Al2O3 (amorphous, 7.2 surface OH per nm²), surface O atom (bonded to H and 2 Al; 2.4 Å below the surface's top heavy atom; one of 3 alike) by r²SCAN ΔSCF on r²SCAN+rVV10 geometries (remark: one small patch, and a learned potential made the glass; the surface is metastable, as it has a lower form) → core-level O 1s binding energy (from the vacuum level, calibrated to one measured line) 537.54 eV, core-level O 1s binding-energy shift (relative to the substrate's own line) 1.50 eV, initial-state part of the O 1s shift (relative to the substrate's own line) 0.94 eV, final-state (screening) part of the O 1s shift (relative to the substrate's own line) 0.56 eV
α-cristobalite SiO2(101) slab with single (Q3) silanols at a coverage of 4.9 nm⁻², surface O atom (bonded to H and Si, and to Hf of the adsorbate; level with the adsorbate-free surface's top heavy atom) beside the adsorbed product of the step O-Hf(C5H5)(NMe2)2* + NH3 → O-Hf(NH2)(NMe2)2* + CpH (earlier: HfCp(NMe2)3 binds at O-H and loses NMe2 as HNMe2), adsorbed at an areal density of 0.61/nm² by PBEsol ΔSCF on r²SCAN+rVV10 geometries (remark: its lab check passed, but had no case like this; the product may have lower forms) → core-level O 1s binding energy (from the vacuum level of the adsorbate-free surface, calibrated to one measured line) 538.86 eV, core-level O 1s binding-energy shift (relative to the substrate's own line) 0.92 eV
Si(100)-(2×1) with every dimer capped by one OH and one H, the OH groups aligned on one side of the row, surface O atom (bonded to H, and to B of the adsorbate; donating an H bond to O; 0.7 Å above the adsorbate-free surface's top heavy atom) beside reacted BCl3 (split into BCl2HO (with OH from the slab, with no bond to the surface) and Cl (on Si)), adsorbed at an areal density of 0.85/nm² by HSE06 ΔSCF on r²SCAN+rVV10 geometries (remark: its lab check passed, but had no case like this; other products may be lower) → core-level O 1s binding energy (from the vacuum level of the adsorbate-free surface, calibrated to one measured line) 537.06 eV
Mo(110) surface with a 1/2 ML (2×1) oxygen overlayer in threefold sites, O atom (bonded to H and C, and to 2 Mo of the surface) of intact adsorbed MeOH, adsorbed at an areal density of 0.89/nm² by PBEsol ΔSCF on r²SCAN+rVV10 geometries → core-level O 1s binding energy (from the Fermi level, calibrated to one measured line) 533.92 eV
adsorbate-free Ru(0001), O atom (in O3Ru; bonded to Ru) of the adsorbed product of the step RuO4 → RuO3* + O*, adsorbed at an areal density of 0.99/nm² by RPBE ΔSCF on r²SCAN+rVV10 geometries (remark: its lab check passed, but had no case like this; the product may have lower forms) → core-level O 1s binding energy (from the Fermi level, calibrated to one measured line) 529.52 eV
HfO2/SiO2 (both amorphous) between (001)-oriented TiN electrodes with O added at an areal density of 1.7 nm⁻², O atom (bonded to 1 Si at 1.59 Å and 1 Ti at 1.85 Å with an angle of 157°; 2.0 Å into the amorphous SiO2 from the electrode's outer plane) in a stack by r²SCAN ΔSCF (remark: atoms' shifts narrowly missed their lab check; one small model of the interface; the oxide's binding energies are probably too high) → core-level O 1s binding energy (from the Fermi level, calibrated to one measured line) 530.57 eV
amorphous Al2O3 MIM capacitor with Ru(0001) electrodes, O atom (bonded to 3 Al at 1.74 to 1.85 Å; 3.5 Å into the amorphous Al2O3 from the electrode's outer plane) in a stack by LAK ΔSCF on r²SCAN geometries (remark: atoms' shifts narrowly missed their lab check; one small model of the interface; the stack has a lower, rebuilt form; the oxide's binding energies are probably too high) → core-level O 1s binding energy (from the Fermi level, calibrated to one measured line) 531.39 eV
(111) surface of TiN with a full oxygen overlayer where the next nitrogen layer would lie and hydrogen on every third oxygen atom, surface O atom (bonded to 3 Ti; accepting an H bond from O; 0.1 Å below the adsorbate-free surface's top heavy atom) beside reacted AlMe2(OiPr) (turned into C5H14AlO (with H from the slab, on O)), adsorbed at an areal density of 1.08/nm² by PBEsol ΔSCF on r²SCAN+rVV10 geometries (remark: its lab check passed, but had no case like this; an idealized termination; other products may be lower) → core-level O 1s binding energy (from the Fermi level, calibrated to one measured line) 530.56 eV
monoclinic ZrO2(-111) hydroxylated to 4.5 bridged OH groups/nm², surface O atom (bonded to H and Zr, and to Si of the adsorbate; 0.5 Å above the adsorbate-free surface's top heavy atom) beside reacted SiH2Cl2 (split into SiH2 (on O) and 2 × Cl (on Zr)), adsorbed at an areal density of 0.75/nm² by HSE06 ΔSCF on r²SCAN+rVV10 geometries (remark: its lab check passed, but had no case like this; other products may be lower) → core-level O 1s binding energy (from the vacuum level of the adsorbate-free surface, calibrated to one measured line) 537.59 eV, core-level O 1s binding-energy shift (relative to the substrate's own line) 2.96 eV
adsorbate-free W(110), O atom (in C5MoO5; bonded to C; one of 3 alike) of the adsorbed product of the step Mo(CO)6 → Mo(CO)5* + CO*, adsorbed at an areal density of 0.88/nm² by RPBE ΔSCF on r²SCAN+rVV10 geometries (remark: its lab check passed, but had no case like this; the product may have lower forms; a charge-transfer final state, so the main line may lie higher) → core-level O 1s binding energy (from the Fermi level, calibrated to one measured line) 532.37 eV
bare monoclinic HfO2(-111), O atom (bonded to N, and to Hf of the surface) of intact adsorbed N2O, coverage 0.76 per nm² by HSE06 ΔSCF on r²SCAN+rVV10 geometries (remark: its lab check passed, but had no case like this; less sure, as electrons probably drifted into a level that the hole pulls down) → core-level O 1s binding energy (from the vacuum level of the adsorbate-free surface, calibrated to one measured line) 541.11 eV, core-level O 1s binding-energy shift (relative to the substrate's own line) 5.62 eV
clean RuAl(110), O atom (bonded to H and O, and to Ru of the surface) of intact adsorbed H2O2, adsorbed at an areal density of 1.00/nm² by RPBE ΔSCF on r²SCAN+rVV10 geometries (remark: its lab check passed, but had no case like this; at best metastable, as a reacted form is lower) → core-level O 1s binding energy (from the Fermi level, calibrated to one measured line) 533.08 eV
adsorbate-free Rh(111), O atom (bonded to 2 H, and to Rh of the surface) of intact adsorbed H2O, adsorbed at an areal density of 1.01/nm² by PBEsol ΔSCF on r²SCAN+rVV10 geometries → core-level O 1s binding energy (from the Fermi level, calibrated to one measured line) 533.00 eV
amorphous Si3N4 with 4.3 NH2 and 4.3 NH per nm², O atom (bonded to Ru) of intact adsorbed RuO4, coverage 0.86 per nm² by HSE06 ΔSCF on r²SCAN+rVV10 geometries (remark: its lab check passed, but had no case like this; one small patch, and a learned potential made the glass; the surface is metastable, as it has a lower form; a bond of the surface opens; less sure, as electrons probably drifted into a level that the hole pulls down; about the mean of a spin-split line) → core-level O 1s binding energy (from the vacuum level of the adsorbate-free surface, calibrated to one measured line) 533.82 eV
adsorbate-free Ir(111), O atom (bonded to C, and to Ir of the surface) of intact adsorbed EtCOOH, adsorbed at an areal density of 0.98/nm² by RPBE ΔSCF on r²SCAN+rVV10 geometries (remark: its lab check passed, but had no case like this) → core-level O 1s binding energy (from the Fermi level, calibrated to one measured line) 532.05 eV
amorphous Al2O3 between Mo(110) electrodes with 6.2 more O per nm², O atom (bonded to 1 Al at 1.87 Å and 3 Mo at 2.06 to 2.29 Å; 2.9 Å from the defect's centre; 1.4 Å outside the electrode's outer plane) at interstitial H (1.1 Å outside the electrode's outer plane) in a stack by PBEsol ΔSCF on r²SCAN geometries (remark: atoms' shifts narrowly missed their lab check; one small model of the interface; the stack has a lower, rebuilt form; the oxide's binding energies are probably too high) → core-level O 1s binding energy (from the Fermi level, calibrated to one measured line) 531.04 eV